Computed values

compound	space group	system	method	remark	result
hcp Pb	P63/mmc	(10-10) top surface, current along [-12-10], single crystal with fully diffuse surfaces	r2SCAN + a Boltzmann size-effect model	not checked against measurements; the phonons aren't converged; the lattice has imaginary phonons at 295 K in one or more functionals	line resistivity at 295 K (5 nm CD, aspect ratio 1) 45.6 μΩ·cm; line resistivity at 295 K (10 nm CD, aspect ratio 1) 36.2 μΩ·cm; line resistivity at 295 K (20 nm CD, aspect ratio 1) 31.7 μΩ·cm
trimethylsilylated α-cristobalite SiO2(101) (2.4 OSiMe3/nm², 2.4 OH/nm²)	-	surface Si atom (bonded to O and 2 C, and to O of the adsorbate; 1.2 Å below the adsorbate-free surface's top heavy atom) beside reacted tBuCOOH (turned into C6H13O2 (with CH3 from the slab, on Si)), coverage 0.61 per nm²	r2SCAN on r2SCAN+rVV10 geometries	one of several forms of this termination; other products may be lower	Bader atomic charge q(Si) in the electronic ground state 3.02 e; final-state Bader charge of Si, including the core-hole charge 2.60 e
SiI3N(CH3)2 adsorbate on the silicon-terminated (111) face of TiSi2 in the C54 structure	-	-	detailed balance with unit sticking on r2SCAN+rVV10//rev-vdW-DF2	the same calculation in rev-vdW-DF2 missed its lab check on binding energies	log10(k_des/s⁻¹) at 200 °C 9.7; log10(k_des/s⁻¹) at 300 °C 11.2; log10(k_des/s⁻¹) at 400 °C 12.2
Ga at the fcc Ag Σ9 (221)[1-10] symmetric tilt GB	-	substituting on the most open Ag site, one solute atom per 0.76 nm²	DFT (r2SCAN)	this method missed its lab check	segregation energy relative to a substitutional site in bulk Ag (negative = favorable segregation) -0.08 eV
gaseous LuBr	-	name: lutetium monobromide	ωB97M-V//ωB97X-D3(BJ)	-	ΔE for cation relaxation from the neutral equilibrium structure -0.05 eV
diamond cubic Si	Fd-3m	Cr on Si's site, charge 0, spin 1, about Td symmetry, nucleus: Si with 4 Si at 2.35 to 2.36 Å, 3.87 Å from the atom with the most spin, mean of 12 alike	hybrid DFT (HSE06)	may be spin-contaminated; the isotropic part lacks core polarization	²⁹Si A-tensor principal component of least magnitude -6.28 MHz; intermediate-magnitude principal value of the ²⁹Si hyperfine tensor -7.01 MHz; silicon-29 hyperfine interaction along the principal axis of strongest coupling -7.37 MHz
SiH2N(C(CH3)(NCH3))(CH3) adsorbed on Si-terminated IrSi(011) (axes b < a < c)	-	-	r2SCAN+rVV10//rev-vdW-DF2	the same calculation in rev-vdW-DF2 missed its lab check	formation energy w.r.t. CH4(g) + NH3(g) + SiH4(g) + H2(g) 1.25 eV
wurtzite Al0.67Sc0.33N with Y on 8.33% of the cation sites	-	(0001) film at -3% biaxial strain, one quasi-random Al28Sc16Y4N48 cell	r2SCAN+rVV10	-	unit-cell volume per cation site 23.47 Å3; ratio of lattice constants c/a 1.613; ū (cell-averaged internal parameter) 0.3839; σ_in-plane, mean (+ tensile, − compressive) -8.5 GPa
NH2* → NH* + H* on Mo(110)	-	-	harmonic transition-state theory on rev-vdW-DF2	this method missed its lab check on barriers	base-10 logarithm of the forward reaction rate constant in s⁻¹ at 200 °C 9.3; base-10 logarithm of the forward reaction rate constant in s⁻¹ at 300 °C 10.0; base-10 logarithm of the forward reaction rate constant in s⁻¹ at 400 °C 10.5; log10(k_rev/s⁻¹) at 300 °C, per site at unit coverages 0.8
epitaxial Zn strained to the in-plane lattice of Ta(100)	-	-	RPBE	the same calculation in r2SCAN+rVV10 missed its lab check on wetting	per-atom energy of deposited monolayer 1 relative to the unstrained bulk metal (negative if the film wets the substrate) -0.73 eV; energy per atom to add ML 2, referenced to strain-free bulk metal -0.08 eV; energy per atom to add ML 3, referenced to strain-free bulk metal -0.02 eV; difference in surface energy between the 1 ML-covered and clean substrate, film atoms referenced to the bulk metal -1.05 J m-2; per-atom atomization energy of the first adsorbed monolayer, to free atoms and the bare substrate 1.47 eV; subsurface burial energy of the first monolayer, per atom (negative if burial is favored) 1.58 eV
adsorbate-free amorphous HfO2	-	etch step CF3I(g) → CF3 (on 1 Hf and 1 O) + I (on 1 Hf) (CF3I breaking its C-I bond), 1.19 nm² cell	rev-vdW-DF2//r2SCAN+rVV10	not checked against measurements; one patch of a glass that a learned potential made	adsorption energy before reaction (negative if bound) -0.77 eV; product energy with respect to the separated reactants -1.72 eV
amorphous In-Zn oxide (In:Zn = 1:3)	-	O vacancy (charge +1; the missing O was bonded to 2 In and 1 Zn; nearest metals Zn at 1.8 Å, In at 2.2 Å, In at 2.3 Å, Zn at 3.2 Å and Zn at 3.3 Å)	hybrid DFT (HSE06)	not checked against measurements; a learned potential made the glass; it may ionize in a larger cell	energy with respect to the mean of the two adjacent charge states (positive means this state is never stable) 0.39 eV